Computed values

[DFT-r2SCAN] ThP3 (P6_3/mmc, hexagonal): net magnetization = 0.00 μ_B/atom
[DFT-r2SCAN] Li3AgCr2O8 (P-1, triclinic): net magnetization = 0.00 μ_B/atom
[vdW-DF3-opt2] Ti2CO2 (R-3m, rhombohedral): calculated density = 4.19 g/cm³, energy relative to competing phases = 161 meV per atom
[DFT-r2SCAN] Mo3Te2O15 (Cc, monoclinic) (remark: without LO-TO splitting): highest-frequency Γ mode without LO–TO splitting = 1026 1/cm